r2SCAN + spin-orbit coupling gives orthorhombic In2AgSbTe2 (Cmc21, No. 36) (remark: The undoped crystal's own electrons and holes change the coefficient by 10 μV/K or more up to 10¹⁸ per cm³ at 300 K, up to 10¹⁹ at 600 K and up to 10²⁰ at 900 K, and the second set's often at heavier doping and lower temperature too. Those values, of which some even have their sign reversed, hang on the gap, and on giving electrons and holes the same relaxation time. r2SCAN usually makes a gap too narrow. HSE06 gives these bands a gap of 0.35 eV) a undoped conductivity over relaxation time (300 K) of 0.047 ×10¹⁸ per Ω m s, a undoped conductivity over relaxation time (600 K) of 0.60 ×10¹⁸ per Ω m s and a undoped conductivity over relaxation time (900 K) of 1.6 ×10¹⁸ per Ω m s.
r2SCAN + spin-orbit coupling predicts that Ba2SrTe3 (P-3m1) has a undoped conductivity over relaxation time (900 K) of 0.00022 ×10¹⁸ per Ω m s.